With WC, we obtain for MoCo3Si2Ge2 [#1] (remark: doubtful: it includes the strain energy of another functional's geometry) an excess enthalpy over a mechanical mixture of R3 MoCo3Si4 and R3 MoCo3Ge4 of 11.14 meV per atom.